DFT (r2SCAN) predicts that Cr4MgS8 (space group R3m) has a states at the Fermi level per eV per atom of its element (Cr 3d) of 0.26 and a states at the Fermi level per eV per atom of its element (S 3p) of 0.24.